Measurements on Se (P3121) find a mean surface energy of 0.291 J/m² (sessile drop). According to r²SCAN, the (001) surface of selenium in No. 63 (thickness t = 11.3 Å) (remark: doubtful: it includes the strain energy of another functional's geometry) has a surface energy per unit area of -0.2 J/m².

At the MACE-MPA-0 (machine-learned potential) level, the (11-20) surface of IrBaSbO6 in No. 149 (thickness t = 5.3 Å) shows a surface energy per unit area of 0.7 J/m².

At the PET-OMAD-S (machine-learned potential) level, the (0001) surface of Al2Nb2Ti3 in No. 166 (thickness t = 20.0 Å) shows a surface energy per unit area of 2.5 J/m².

At the vdW-DF-cx level, the (100) surface of PdLaGeP in No. 129 (thickness t = 8.3 Å) (remark: doubtful: it includes the strain energy of another functional's geometry) shows a surface energy per unit area of 1.4 J/m².

According to MACE-MPA-0 (machine-learned potential), the (100) surface of trinickel silicide in No. 139 (thickness t = 7.0 Å) has a surface energy per unit area of 2.5 J/m².

At the r²SCAN level, the (010) surface of Ba3IrO6 in C2/m (12.0 Å film) (remark: not the ground state) shows a surface energy per unit area of 0.8 J/m².

According to rigid-ion Morse (force field), the (11-20) surface of ordered Ba0.5Sr0.5O in No. 187 (thickness t = 3.6 Å) has a surface energy per unit area of 1.0 J/m².

At the PBEsol level, the (001) surface of BiSrAs in No. 63 (thickness t = 10.8 Å) shows a surface energy per unit area of 0.5 J/m².